With DFT-r2SCAN, we obtain for a Sr(Hf)-N(O) pair in ordered Hf0.5Zr0.5O2 (Pc, No. 7) (polar orthorhombic phase, Hf and Zr in alternate (001) planes, charge -1, on the O site with 2 Hf at 2.12 to 2.24 Å and 2 Zr at 2.15 to 2.26 Å) (remark: such values missed their lab check) an O 1s EB(defective) − EB(pristine) in the initial-state picture for an atom 2.3 Å from the defect centre of -0.28 eV, an O 1s EB(defective) − EB(pristine) in the initial-state picture for an atom 2.4 Å from the defect centre of -0.51 eV, an initial-state ΔEB(O 1s), defective minus perfect crystal, for a single atom 2.7 Å from the defect centre (lower signed value of 2 site types there) of -0.51 eV, an O 1s BE shift vs. defect-free bulk in the initial-state approximation (single atom 2.7 Å from the defect centre, higher-valued of 2 environments at this distance) of 1.97 eV, an O 1s EB(defective) − EB(pristine) in the initial-state picture for an atom 2.8 Å from the defect centre of 0.07 eV and an initial-state ΔEB(O 1s), defective minus perfect crystal, for a single atom 3.0 Å from the defect centre (lower signed value of 2 site types there) of -0.61 eV.